{"compound": "monoclinic Zr2PdGa3", "space_group": "Cm", "method": "DFT (r2SCAN)", "net magnetization [Bohr magnetons per atom]": 0.00}
{"compound": "monoclinic Ba(O2)2 (barium superoxide)", "space_group": "C2/c", "system": "(010)-oriented surface", "method": "DFT (r2SCAN)", "work function [eV]": 4.61}
{"compound": "orthorhombic HfPt4Zn3", "space_group": "Pmma", "system": "(100)-oriented surface, slab: large", "method": "DFT (r2SCAN)", "r²SCAN adsorption energy of OH [eV]": -1.41}
{"compound": "orthorhombic Ca5Al2Si2N8", "space_group": "Pbcn", "method": "DFT (r2SCAN)", "volume [Å³/atom]": 12.9}